Simulation summary

## diamond cubic Si (No. 227), In at a substitutional site next to Ga at a substitutional site (In_Si–Ga_Si), charge -1, spin 1/2, about C3v symmetry, nucleus: Si with 4 Si at 2.34 to 2.36 Å, 6.19 Å from the atom with the most spin, mean of 3 alike
PBEsol on HSE06 geometries results
remark: the isotropic part lacks core polarization
isotropic ²⁹Si hyperfine coupling a: -12.1 MHz
axial ²⁹Si hyperfine coupling b (A∥ = a + 2b): -3.16 MHz

## 4H-SiC (P63mc), P on Si's site next to a vacancy of Si, 4H polytype, charge -1, spin 1, on the hexagonal site of Si and the quasi-cubic site of Si, about Cs symmetry, nucleus: Si with 4 C at 1.82 to 1.92 Å, 3.68 Å from the atom with the most spin
r2SCAN on HSE06 geometries results
remark: the isotropic part lacks core polarization
isotropic ²⁹Si hyperfine coupling a: 10.2 MHz
axial ²⁹Si hyperfine coupling b (A∥ = a + 2b): 0.05 MHz

## beta-N4Si3, C on the Si site next to C on the Si site (C_Si–C_Si), charge -1, spin 1/2, about C1 symmetry, nucleus: Si with 4 N at 1.73 to 1.78 Å, 2.99 Å from the atom with the most spin
DD-PBE0 on HSE06 geometries results
remark: this charge is never the stable one; the isotropic part lacks core polarization
isotropic ²⁹Si hyperfine coupling a: -41.2 MHz
axial ²⁹Si hyperfine coupling b (A∥ = a + 2b): -2.70 MHz